Simulation summary

With SevenNet-0 (machine-learned potential), we obtain for monoclinic La4S2TeSeH4 [C2/m] (+1.5% equibiaxial strain in (010)) a strain energy of 3.275 meV atom⁻¹ and a mean biaxial stress (tension positive) of 1.769 GPa.
With rigid-ion Morse (force field), we obtain for orthorhombic perovskite SZO [Pnma] (sheared by +2.25% between the [010] and [100] axes) a strain energy of 1.768 meV atom⁻¹ and a shear stress τ of 1.795 GPa.
With PBEsol, we obtain for monoclinic PbSnAg2Br6 [Cm] (-1% equibiaxial strain in (001)) a strain energy of 0.561 meV atom⁻¹ and a mean biaxial stress (tension positive) of -0.252 GPa.
With PBEsol, we obtain for monoclinic Ir3Rb2CsS6 [Cm] (+2% equibiaxial strain in (001)) a strain energy of 9.666 meV atom⁻¹ and a mean biaxial stress (tension positive) of 3.594 GPa.